| Compound | Method | Remark | Reaction enthalpy ΔH$_{r}$ (298 K) [kJ/mol] |
|---|---|---|---|
| gas-phase oxidative addition IrCp(CO) + SiH2Cl2 → IrH(SiHCl2)Cp(CO) | PW6B95-D3(BJ)//ωB97X-D3(BJ) | the same calculation in ωB97M-V missed its lab check on transition metals' reaction enthalpies; strong spin-orbit coupling is left out | -314.1 |